Computed values

crystal & space group & system & theory & work function [eV] \\
\hline
PdMgEr(11$\bar{2}$0) surface & P$\bar{6}$2m & terminated by 2 Mg, with 3 Pd beneath & r²SCAN & 3.38 \\
AuMg$_{4}$Sr(001) surface & Pmma & Sr-terminated, with 2 Mg beneath & r²SCAN & 2.68 \\
NiRu2Ga3 & Cmmm & (110) surface, ending in half a plane of Ni over Ga & r²SCAN & 4.38 \\
Ba8RhPtAu2 & P2/m & (001) surface, ending in half a plane of Ba over 2 Au & r²SCAN & 2.47 \\
V$_{4}$TaB$_{6}$(001) surface & Cmmm & TaV$_{2}$B$_{2}$-terminated, with V$_{2}$B$_{4}$ beneath & r²SCAN & 4.51 \\
Pd₂TmSi₂ (001) surface & No. 139 & Tm-terminated, with Si beneath & r²SCAN & 3.00 \\
Sn$_{3}$Yb(110) surface & Pm$\bar{3}$m & YbSn-terminated, with 2 Sn beneath & r²SCAN & 3.37 \\
Al$_{2}$Ho$_{3}$(100) surface & P4$_{2}$/mnm & terminated by 2 Al, with Ho beneath & r²SCAN & 3.46 \\
Ga$_{4}$Au$_{2}$Ca$_{3}$(20$\bar{1}$) surface & C2/m & Ca-terminated, with Au beneath & r²SCAN & 2.66 \\
Pd$_{4}$Se(100) surface & P$\bar{4}$2$_{1}$c & Se-terminated, with Pd beneath & r²SCAN & 5.11 \\
Rh$_{3}$Ti(110) surface & Pm$\bar{3}$m & terminated by 2 Rh, with TiRh beneath & r²SCAN & 4.38 \\
ordered Ge$_{0.3125}$Si$_{0.6875}$(112) surface & Cm & Ge$_{3}$Si$_{5}$-terminated, with Ge$_{2}$Si$_{6}$ beneath & r²SCAN & 4.76 \\
Sn$_{4}$P$_{3}$(10$\bar{1}$1) surface & R$\bar{3}$m & P-terminated, with Sn, Sn, P and Sn beneath & r²SCAN & 4.61 \\
VSnO$_{2}$(10$\bar{1}$1) surface & R$\bar{3}$m & terminated by half a layer of Sn, with O beneath & r²SCAN & 4.25 \\
Co$_{16}$Nb$_{6}$Si$_{7}$(110) surface & Fm$\bar{3}$m & Nb$_{2}$Co$_{8}$Si$_{3}$-terminated, with 2 Co beneath & r²SCAN & 4.55 \\
Al$_{2}$Co$_{3}$Mo(100) surface & P4/mmm & terminated by half a layer of Co, with MoAl$_{2}$ beneath & r²SCAN & 4.15 \\
ZnPtEr(210) surface & Pnma & Pt-terminated, with Er beneath & r²SCAN & 3.78 \\
Fe5Ge & P-3m1 & (10-11) surface, ending in half a plane of Fe over Fe2Ge & r²SCAN & 3.83 \\
La$_{6}$SiSe$_{2}$S$_{3}$(001) surface & C2/m & Se-terminated, with La beneath & r2SCAN+rVV10 & 3.22 \\
zinc-blende Sn$_{0.5}$Ge$_{0.5}$(111) surface & - & Sn-terminated, with Ge beneath & r²SCAN & 4.49 \\
Zr$_{3}$P(001) surface & P4$_{2}$/n & terminated by Zr (out of ZrP), with P (out of ZrP), Zr, Zr, Zr, Zr, ZrP, ZrP and Zr beneath & r²SCAN & 3.64 \\
Bi$_{2}$LaBaS$_{6}$(001) surface & P2$_{1}$/c & terminated by Bi (out of BiS), with S, S (out of BiS), Ba, S, LaS, S, Bi, S, S, Bi, S, LaS, S, Ba and BiS beneath & r2SCAN+rVV10 & 4.08 \\
Mo$_{7}$Nb(100) surface & P4/mmm & NbMo$_{3}$-terminated, with 4 Mo beneath & r²SCAN & 4.52 \\
Hg$_{3}$Se$_{2}$S(001) surface & Cc & Hg-terminated, with Se$_{2}$S beneath & r2SCAN+rVV10 & 5.09 \\